DFT results

At the scalar-relativistic ωB97M-V level, an isolated pair of neutral Zr and Ta atoms (lowest electronic state found, head-on collision, by centre-of-mass energy) (remark: not checked against measurements; lacks spin-orbit coupling, which matters here) shows an apsis of the collision at 1 eV of 1.792 Å, an apsis of the collision at 3 eV of 1.720 Å, an apsis of the collision at 10 eV of 1.586 Å, an apsis of the collision at 30 eV of 1.401 Å and an apsis of the collision at 100 eV of 1.161 Å. According to scalar-relativistic PBE0, a two-atom system of uncharged Mn and Os in free space (energies in the center-of-mass system, collision at zero impact parameter, lowest state found) (remark: not checked against measurements) has an apsis of the collision at 300 eV of 0.847 Å, an apsis of the collision at 1000 eV of 0.640 Å and an apsis of the collision at 3000 eV of 0.4628 Å. At the scalar-relativistic ωB97M-V level, a two-atom system of uncharged Ti and Ta in free space (energies in the center-of-mass system, collision at zero impact parameter, lowest state found) (remark: not checked against measurements) shows an apsis of the collision at 300 eV of 0.836 Å, an apsis of the collision at 1000 eV of 0.618 Å and an apsis of the collision at 3000 eV of 0.4427 Å. According to scalar-relativistic r2SCAN, a two-atom system of uncharged F and W in free space (energies in the center-of-mass system, collision at zero impact parameter, lowest state found) (remark: not checked against measurements) has an apsis of the collision at 300 eV of 0.694 Å, an apsis of the collision at 1000 eV of 0.4947 Å and an apsis of the collision at 3000 eV of 0.3381 Å. According to scalar-relativistic r2SCAN, an isolated pair of neutral Cr and Y atoms (lowest electronic state found, head-on collision, by centre-of-mass energy) (remark: not checked against measurements) has an apsis of the collision at 1000 eV of 0.578 Å and an apsis of the collision at 3000 eV of 0.3987 Å. According to scalar-relativistic PBE0, an isolated pair of neutral Ga and Zr atoms (lowest electronic state found, head-on collision, by centre-of-mass energy) (remark: not checked against measurements) has an apsis of the collision at 1 eV of 1.986 Å, an apsis of the collision at 3 eV of 1.847 Å, an apsis of the collision at 10 eV of 1.618 Å, an apsis of the collision at 30 eV of 1.365 Å, an apsis of the collision at 100 eV of 1.079 Å and an apsis of the collision at 300 eV of 0.830 Å. At the scalar-relativistic Hartree-Fock level, a two-atom system of uncharged He and Mo in free space (energies in the center-of-mass system, collision at zero impact parameter, lowest state found) (remark: not checked against measurements) shows an apsis of the collision at 1000 eV of 0.263 Å and an apsis of the collision at 3000 eV of 0.1477 Å. At the scalar-relativistic ωB97M-V level, an isolated pair of neutral Be and Au atoms (lowest electronic state found, head-on collision, by centre-of-mass energy) (remark: not checked against measurements) shows an apsis of the collision at 1000 eV of 0.3969 Å and an apsis of the collision at 3000 eV of 0.254 Å. According to scalar-relativistic Hartree-Fock, a two-atom system of uncharged Ni and I in free space (energies in the center-of-mass system, collision at zero impact parameter, lowest state found) (remark: not checked against measurements) has an apsis of the collision at 1000 eV of 0.630 Å and an apsis of the collision at 3000 eV of 0.4534 Å. According to scalar-relativistic PBE0, a two-atom system of uncharged Li and Zr in free space (energies in the center-of-mass system, collision at zero impact parameter, lowest state found) (remark: not checked against measurements) has an apsis of the collision at 1000 eV of 0.3105 Å and an apsis of the collision at 3000 eV of 0.1783 Å. According to scalar-relativistic Hartree-Fock, an isolated pair of neutral Kr and Ag atoms (lowest electronic state found, head-on collision, by centre-of-mass energy) (remark: not checked against measurements) has an apsis of the collision at 1 eV of 2.463 Å, an apsis of the collision at 3 eV of 2.091 Å, an apsis of the collision at 10 eV of 1.745 Å, an apsis of the collision at 30 eV of 1.453 Å, an apsis of the collision at 100 eV of 1.154 Å and an apsis of the collision at 300 eV of 0.913 Å. According to scalar-relativistic r2SCAN, a two-atom system of uncharged Ar and Ag in free space (energies in the center-of-mass system, collision at zero impact parameter, lowest state found) (remark: not checked against measurements) has an apsis of the collision at 1 eV of 2.192 Å, an apsis of the collision at 3 eV of 1.910 Å, an apsis of the collision at 10 eV of 1.613 Å, an apsis of the collision at 30 eV of 1.342 Å, an apsis of the collision at 100 eV of 1.046 Å and an apsis of the collision at 300 eV of 0.809 Å. At the scalar-relativistic PBE0 level, a two-atom system of uncharged Be and Ca in free space (energies in the center-of-mass system, collision at zero impact parameter, lowest state found) (remark: not checked against measurements) shows an apsis of the collision at 1000 eV of 0.2794 Å and an apsis of the collision at 3000 eV of 0.1558 Å. According to scalar-relativistic PBE0, an isolated pair of neutral Li and Cs atoms (lowest electronic state found, head-on collision, by centre-of-mass energy) (remark: not checked against measurements) has an apsis of the collision at 1000 eV of 0.3445 Å and an apsis of the collision at 3000 eV of 0.2094 Å. At the scalar-relativistic r2SCAN level, a two-atom system of uncharged Li and Hg in free space (energies in the center-of-mass system, collision at zero impact parameter, lowest state found) (remark: not checked against measurements) shows an apsis of the collision at 1000 eV of 0.3615 Å and an apsis of the collision at 3000 eV of 0.2255 Å. At the scalar-relativistic r2SCAN level, a two-atom system of uncharged N and Hg in free space (energies in the center-of-mass system, collision at zero impact parameter, lowest state found) (remark: not checked against measurements) shows an apsis of the collision at 1 eV of 1.835 Å, an apsis of the collision at 3 eV of 1.610 Å, an apsis of the collision at 10 eV of 1.372 Å, an apsis of the collision at 30 eV of 1.151 Å, an apsis of the collision at 100 eV of 0.901 Å and an apsis of the collision at 300 eV of 0.687 Å. According to scalar-relativistic ωB97M-V, a two-atom system of uncharged Na and Ir in free space (energies in the center-of-mass system, collision at zero impact parameter, lowest state found) (remark: not checked against measurements; lacks spin-orbit coupling, which matters here) has an apsis of the collision at 1 eV of 1.886 Å, an apsis of the collision at 3 eV of 1.748 Å, an apsis of the collision at 10 eV of 1.501 Å, an apsis of the collision at 30 eV of 1.251 Å and an apsis of the collision at 100 eV of 0.994 Å. At the scalar-relativistic Hartree-Fock level, a two-atom system of uncharged K and Cu in free space (energies in the center-of-mass system, collision at zero impact parameter, lowest state found) (remark: not checked against measurements) shows an apsis of the collision at 3000 eV of 0.3385 Å. According to scalar-relativistic CCSD(T), a two-atom system of uncharged Ar and La in free space (energies in the center-of-mass system, collision at zero impact parameter, lowest state found) (remark: not checked against measurements) has an apsis of the collision at 3000 eV of 0.4099 Å. According to scalar-relativistic CCSD(T), an isolated pair of neutral Ga and Lu atoms (lowest electronic state found, head-on collision, by centre-of-mass energy) (remark: not checked against measurements) has an apsis of the collision at 1 eV of 2.069 Å, an apsis of the collision at 30 eV of 1.395 Å and an apsis of the collision at 100 eV of 1.112 Å. At the scalar-relativistic LDA level, a two-atom system of uncharged Li and Se in free space (energies in the center-of-mass system, collision at zero impact parameter, lowest state found) (remark: not checked against measurements) shows an apsis of the collision at 1000 eV of 0.2791 Å and an apsis of the collision at 3000 eV of 0.1655 Å. At the scalar-relativistic MP2 level, an isolated pair of neutral Ca and Sc atoms (lowest electronic state found, head-on collision, by centre-of-mass energy) (remark: not checked against measurements; less sure, as one determinant describes the pair poorly) shows an apsis of the collision at 3 eV of 2.170 Å. At the scalar-relativistic MP2 level, a two-atom system of uncharged H and W in free space (energies in the center-of-mass system, collision at zero impact parameter, lowest state found) (remark: not checked against measurements) shows an apsis of the collision at 300 eV of 0.3681 Å, an apsis of the collision at 1000 eV of 0.2222 Å and an apsis of the collision at 3000 eV of 0.1287 Å. At the scalar-relativistic ωB97M-V level, an isolated pair of neutral I and Ta atoms (lowest electronic state found, head-on collision, by centre-of-mass energy) (remark: not checked against measurements; lacks spin-orbit coupling, which matters here) shows an apsis of the collision at 1 eV of 2.060 Å, an apsis of the collision at 3 eV of 1.974 Å, an apsis of the collision at 10 eV of 1.799 Å, an apsis of the collision at 30 eV of 1.570 Å, an apsis of the collision at 100 eV of 1.273 Å and an apsis of the collision at 300 eV of 1.003 Å. At the scalar-relativistic Hartree-Fock level, a two-atom system of uncharged Li and Ti in free space (energies in the center-of-mass system, collision at zero impact parameter, lowest state found) (remark: not checked against measurements) shows an apsis of the collision at 3000 eV of 0.1387 Å. According to scalar-relativistic PBE0, a two-atom system of uncharged Ti and Hg in free space (energies in the center-of-mass system, collision at zero impact parameter, lowest state found) (remark: not checked against measurements) has an apsis of the collision at 1000 eV of 0.645 Å and an apsis of the collision at 3000 eV of 0.4593 Å. According to scalar-relativistic LDA, a two-atom system of uncharged C and Sc in free space (energies in the center-of-mass system, collision at zero impact parameter, lowest state found) (remark: not checked against measurements) has an apsis of the collision at 1000 eV of 0.3229 Å and an apsis of the collision at 3000 eV of 0.1952 Å. According to scalar-relativistic PBE0, a two-atom system of uncharged Si and Ge in free space (energies in the center-of-mass system, collision at zero impact parameter, lowest state found) (remark: not checked against measurements) has an apsis of the collision at 1000 eV of 0.4793 Å and an apsis of the collision at 3000 eV of 0.3183 Å. According to scalar-relativistic MP2, a two-atom system of uncharged V and Hf in free space (energies in the center-of-mass system, collision at zero impact parameter, lowest state found) (remark: not checked against measurements) has an apsis of the collision at 300 eV of 0.828 Å, an apsis of the collision at 1000 eV of 0.618 Å and an apsis of the collision at 3000 eV of 0.4449 Å. According to scalar-relativistic PBE0, a two-atom system of uncharged Rb and In in free space (energies in the center-of-mass system, collision at zero impact parameter, lowest state found) (remark: not checked against measurements) has an apsis of the collision at 1000 eV of 0.682 Å and an apsis of the collision at 3000 eV of 0.4796 Å. At the scalar-relativistic ωB97M-V level, a two-atom system of uncharged V and Rb in free space (energies in the center-of-mass system, collision at zero impact parameter, lowest state found) (remark: not checked against measurements) shows an apsis of the collision at 1 eV of 2.213 Å, an apsis of the collision at 3 eV of 1.931 Å, an apsis of the collision at 10 eV of 1.631 Å, an apsis of the collision at 30 eV of 1.354 Å, an apsis of the collision at 100 eV of 1.058 Å and an apsis of the collision at 300 eV of 0.811 Å. At the scalar-relativistic LDA level, an isolated pair of neutral Cr and Ru atoms (lowest electronic state found, head-on collision, by centre-of-mass energy) (remark: not checked against measurements) shows an apsis of the collision at 1000 eV of 0.594 Å and an apsis of the collision at 3000 eV of 0.4124 Å.